We ran DFT-PBEsol on PtNiSi (platinum nickel silicide) [F-43m] and found that its volume per atom is 14.2 Å3/atom.